| crystal | space group | functional | result |
|---|---|---|---|
| C12H19O4P | #4 | r2SCAN+rVV10 shifted to the HSE06 gap | photon energy at which the direct absorption coefficient reaches 1 μm⁻¹ 5.54 eV; calculated absorption onset relative to the band gap 0.02 eV; photon energy at which the direct absorption coefficient reaches 10 μm⁻¹ 5.55 eV; linear absorption coefficient (direct transitions, 589 nm) 0.00 per μm; ideal solar cell efficiency η (thickness L = 0.5 μm, direct absorption) 0.0 % |
| MoNb4V | #164 | r2SCAN | saturation magnetic polarisation J_s 0.12 T; degree of spin polarisation at the Fermi energy -14 % |